[LDA+U] CsNaZnS2 (I-4m2): bulk modulus = 33 GPa
[PBEsol] Ag2ZnIn (R3m): bulk modulus = 71 GPa
[MACE-MPA-0 (machine-learned potential)] Sr2HfAlO6 (Fm-3m): bulk modulus = 149 GPa
[PBEsol] In2Al2AsSb3 (Pmm2): bulk modulus = 51 GPa
[MACE-MPA-0 (machine-learned potential)] Nb3RuCN2 (Immm): bulk modulus = 270 GPa
[PET-OMAD-S (machine-learned potential)] HfTi3Ge2 (I4mm): bulk modulus = 124 GPa
[PET-OMAD-S (machine-learned potential)] TaNbPt3 (Cmcm): bulk modulus = 223 GPa
[PET-MAD-S 1.6 (machine-learned potential)] KTlSr2Br6 (R3): bulk modulus = 19 GPa
[HSE06] Hg4AsP7 (P1): bulk modulus = 62 GPa
[PBEsol] Ca6Cu2AuBi3 (Immm): bulk modulus = 44 GPa
[PBEsol] RuCuAl (I4mm): bulk modulus = 189 GPa
[PET-OMat-S+D3(BJ) (machine-learned potential)] BaSrPH (P63mc): bulk modulus = 33 GPa
[r2SCAN] Y2Ni4Ge2SbAs (Amm2): bulk modulus = 121 GPa
[Stillinger-Weber (force field)] CdHgZnS3 (Pmm2): bulk modulus = 68 GPa
[PET-OMAD-S (machine-learned potential)] Na2BeS2 (Ibam): bulk modulus = 39 GPa
[PBEsol] MgZn3Se4 (Amm2): bulk modulus = 54 GPa